Calculated properties

Q: What does r2SCAN+D3(BJ) give for Hf$_2$ZrNbN$_4$ [R$\bar{3}$m]?
A: The volume is 11.4 Å³ per atom.

Task: estimate the r2SCAN meta-GGA result for CaLaAgTe$_3$ [Cmcm].
Answer: m$_h$* (harmonic average over directions) 0.546 m_e, G$_{VRH}$ 12.68 GPa, isotropic Young's modulus in the Voigt–Reuss–Hill (VRH) scheme 34.12 GPa, Poisson's ratio (Hill) 0.345, polycrystalline longitudinal sound velocity 3.045 km/s and shear sound speed (polycrystalline) 1.481 km/s

Q: What does HSEsol give for CeRuAsO [P4/nmm]?
A: The calculated band gap E$_g$ is 0.00 eV.

Task: estimate the N12 result for TaW$_3$S$_5$Se$_3$ [P1].
Answer: density of states N(E) averaged over approximately E$_F$ ± 0.4 eV 0.271 states/eV per atom

Q: What does DFT-LDA give for the Ag$_3$AuSe$_2$ (10$\bar{1}$0) surface [R32] (6.3 Å film)?
A: The electron affinity χ is 4.67 eV.

Q: What does HSE06 hybrid DFT give for the Pd$_3$Sb$_2$ (010) surface [Ibam] (5.4 Å film)?
A: The calculated band gap E$_g$ is 0.00 eV.

Task: estimate the r2SCAN meta-GGA result for a Ni$_{\mathrm{W}}$ center in tetragonal tungstia [P4/ncc] (12.5% Ni) (remark: doubtful: the cells may differ in a second way, such as a distortion that only some of them made, so their differences needn't come from the stated change).
Answer: avg. dopant–NN distance (5 neighbors) 1.819 Å

Task: estimate the DFT-LDA result for Al2Se3 [P3m1].
Answer: formation enthalpy -0.84 eV atom⁻¹
As measured, Al2Se3 (phase not stated) has a formation enthalpy of -129 kcal/mol (298 K).